DFT results

Task: estimate the transition-state theory on optB88-vdW//r²SCAN+rVV10 (no better than guessing on published processes) result for the initial uptake of tricarbonyl(trimethylenemethane)ruthenium after the inhibitor aniline (100 Pa; a full layer wherever it stays) on bare Ru(0001) versus amorphous Si3N4 with 4.3 F and 4.3 NH per nm² (precursor at 10 Pa) (remark: r2SCAN+rVV10 missed its lab check on sticking probabilities; first steps on ideal surfaces, not a film's selectivity; one patch of a glass that a learned potential made; the slab has a lower form; this approach missed its lab check on selectivity; uptake on Ru(0001) may be too high; uptake on fluorinated Si3N4 may be too low).
Answer: log10 of the uptake rate on Ru(0001) over that on fluorinated Si3N4 (150 °C) 12.7